## Ga4Al6P5Sb5 in #1, neutral P vacancy (V_{P}) (site 1 of 5), calculated in a cell of 40 atoms
HSE06 hybrid DFT results
calculated E_LUMO − E_HOMO: 0.000 eV

## K3AlO3 in C2/m, Pb substituting for Al, 1 in 4
DD-r²SCANH results
calculated E_LUMO − E_HOMO: 3.578 eV
net μ_spin per cell: 1 Bohr magnetons
highest spin moment of any atom: 0.270 Bohr magnetons

## In2Al2BAs5 in #160, neutral In vacancy (V_{In}) (site 1 of 2), calculated in a cell of 40 atoms
HSE06 hybrid DFT results
calculated E_LUMO − E_HOMO: 0.000 eV

## In2Ga4PSb5 in #156, substitutional Sn impurity at the Sb site (Sn_{Sb}) (site 2 of 5), doped with 5% tin
PBE0 results
calculated E_LUMO − E_HOMO: 0.000 eV

## In7P2As4Sb in #8, substitutional Si impurity at the In site (Si_{In}) (site 7 of 7), 1 out of 21
TM results
calculated E_LUMO − E_HOMO: 0.000 eV

## In5AlNP5 in Cm
DFT (PBEsol) results
remark: doubtful: it relaxed to a cell whose proportions differ from the given one's by over 8%
calculated E_LUMO − E_HOMO: 0.000 eV

## chalcopyrite ZnSnP2 in #122, substitutional Ti impurity at the Zn site (Ti_{Zn}), 1 out of 8
HSE06 hybrid DFT results
calculated E_LUMO − E_HOMO: 0.885 eV
net μ_spin per cell: 2 Bohr magnetons
highest spin moment of any atom: 1.359 Bohr magnetons

## La2S3 in #12, substitutional Bi impurity at the S site (Bi_{S}) (site 2 of 2), doped with 16.7% bismuth
r²SCAN+D4 results
calculated E_LUMO − E_HOMO: 0.370 eV